Calculated properties

K₃SbO₄ [P2/c] by r2SCAN meta-GGA → reaction energy for loss of solid K₂O 1.50 eV per formula unit